{"compound": "C11H11NOS2", "space_group": "P-1", "method": "r2SCAN+rVV10", "mean electron effective mass [electron masses]": 3.80}
{"compound": "AuSbSe", "space_group": "C2/c", "method": "r2SCAN+rVV10", "mean Bader basin volume (Au) [Å³]": 23.6, "mean Bader basin volume (Sb) [Å³]": 24.5, "mean Bader basin volume (Se) [Å³]": 25.4}
{"compound": "Y4MgZn5", "space_group": "P4/mmm", "method": "r2SCAN meta-GGA", "resistivity times mean free path along worst axis [×10⁻¹⁶ Ω m²]": 23.4}
{"compound": "TlYIn2Cl6", "space_group": "P21/c", "method": "r2SCAN+rVV10", "field gradient Vzz (Tl) [×10²¹ V/m²]": -5.73, "field gradient's asymmetry (Tl)": 0.92, "field gradient Vzz (Y) [×10²¹ V/m²]": -1.51, "field gradient's asymmetry (Y)": 0.59, "field gradient Vzz (In) [×10²¹ V/m²]": -1.57, "field gradient's asymmetry (In)": 0.61}
{"compound": "La2Pd4ZnAl3", "space_group": "P-4m2", "method": "r2SCAN meta-GGA", "interband ε2 (3 eV)": 6.1, "interband ε2 (5 eV)": 5.7}
{"compound": "KSbO3", "space_group": "R-3", "method": "r2SCAN shifted to the HSE06 gap", "onset of direct absorption at 1 per μm [eV]": 5.19, "calculated onset above band gap [eV]": 0.56, "onset of direct absorption at 10 per μm [eV]": 5.45, "direct absorption at 589 nm [per μm]": 0.00, "efficiency of an ideal solar cell 0.5 μm thick by direct absorption [%]": 0.0}
{"compound": "BaV4O9", "space_group": "P2/c", "method": "r2SCAN+U", "mean Bader basin volume (Ba) [Å³]": 24.0, "mean Bader basin volume (V) [Å³]": 7.0, "mean Bader basin volume (O) [Å³]": 12.9}
{"compound": "Pm6CoCl10", "space_group": "P-1", "method": "r2SCAN+rVV10", "remark": "4f levels left out", "calculated least direct gap [eV]": 0.38}
{"compound": "Ti4SnBi", "space_group": "C2/m", "method": "r2SCAN meta-GGA", "resistivity times mean free path along worst axis [×10⁻¹⁶ Ω m²]": 29.2, "spin polarisation of current [%]": 13}
{"compound": "La4Os6O19", "space_group": "I23", "method": "r2SCAN meta-GGA", "bulk modulus [GPa]": 144}
{"compound": "TbCd3", "space_group": "P63/mmc", "method": "r2SCAN meta-GGA", "electrons per atom (filled shells, Tb 5d)": 3.0, "band centre from the Fermi level (filled shells, Tb 5d) [eV]": -1.64, "electrons per atom (filled shells, Cd 4d)": 9.9, "band centre from the Fermi level (filled shells, Cd 4d) [eV]": -9.08}
{"compound": "YAgCuTe3", "space_group": "P21/m", "method": "r2SCAN+rVV10", "states at the Fermi level per eV per atom of its element (Ag 4d)": 0.21, "states at the Fermi level per eV per atom of its element (Y 4d)": 0.27, "states at the Fermi level per eV per atom of its element (Cu 3d)": 0.18, "states at the Fermi level per eV per atom of its element (Te 5s)": 0.010, "states at the Fermi level per eV per atom of its element (Te 5p)": 0.66}
{"compound": "K2TlRhF6", "space_group": "Fm-3m", "method": "r2SCAN meta-GGA", "electrons per atom (filled shells, Rh 4d)": 7.1, "band centre from the valence band top (filled shells, Rh 4d) [eV]": -1.65, "electrons per atom (filled shells, F 2p)": 5.6, "band centre from the valence band top (filled shells, F 2p) [eV]": -4.24}
{"compound": "YAu3F12", "space_group": "R-3c", "method": "r2SCAN meta-GGA", "shear modulus [GPa]": 16.6, "Young's modulus [GPa]": 44.9, "Poisson ratio": 0.35, "density [g/cm³]": 6.19, "hydrostatic bulk modulus [GPa]": 46.6, "universal anisotropy index": 1.6}
{"compound": "Cu2Ag3In4", "space_group": "C2/m", "method": "r2SCAN meta-GGA", "mean Bader charge (Cu) [e]": -0.23, "mean Bader charge (Ag) [e]": -0.23, "mean Bader charge (In) [e]": 0.29}
{"compound": "Hf3Zr2NbN6", "space_group": "C2/m", "method": "r2SCAN meta-GGA", "absorption of a small sphere in water (400 to 700 nm) [μm²/μm³]": 40, "absorption of a small sphere in water (700 to 1350 nm) [μm²/μm³]": 1.7}
{"compound": "Au5Al", "space_group": "Cmmm", "method": "r2SCAN meta-GGA", "nearest neighbours (Au–Al) [Å]": 2.78, "nearest neighbours (Au–Au) [Å]": 2.84}
{"compound": "CrFe", "space_group": "P4/nmm", "method": "r2SCAN meta-GGA", "states at the Fermi level per eV per atom of its element (Cr 3d)": 0.45, "states at the Fermi level per eV per atom of its element (Fe 3d)": 0.56}
{"compound": "NaMo3O8", "space_group": "C2/m", "method": "HSE06 hybrid DFT", "calculated least direct gap [eV]": 2.31}
{"compound": "Y2Pd3Pt3", "space_group": "Pmmm", "method": "r2SCAN meta-GGA", "mean interband ε2 from 800 to 2500 nm": 10}
{"compound": "B2 YIr", "space_group": "Pm-3m", "method": "r2SCAN meta-GGA", "states at Fermi level with spin-orbit coupling [per eV per atom]": 0.27, "cohesive energy with spin-orbit coupling [eV/atom]": 6.07}
{"compound": "CaFeTeO6", "space_group": "P312", "method": "r2SCAN+U shifted to the HSE06 gap", "calculated onset above band gap [eV]": 0.15, "onset of direct absorption at 10 per μm [eV]": 2.00, "direct absorption at 589 nm [per μm]": 15, "efficiency of an ideal solar cell 0.5 μm thick by direct absorption [%]": 19.1}
{"compound": "MoSi", "space_group": "Cmcm", "method": "r2SCAN meta-GGA", "remark": "metallic, and in good metals electrons carry most of the heat", "electronic thermal conductivity by Wiedemann Franz at 300 K [W/(m K)]": 35, "bulk over shear modulus": 1.82, "longitudinal sound speed [km/s]": 7.29, "transverse sound speed [km/s]": 4.11, "mean sound speed [km/s]": 4.57, "Debye temperature [K]": 564, "minimum lattice thermal conductivity [W/(m K)]": 1.5}
{"compound": "La2Mo2C3", "space_group": "C2/m", "method": "r2SCAN meta-GGA", "interband ε2 (0.5 eV)": 54, "interband ε2 (0.75 eV)": 41, "interband ε2 (1 eV)": 29, "interband ε2 (1.25 eV)": 29, "interband ε2 (1.5 eV)": 23, "interband ε2 (2 eV)": 15}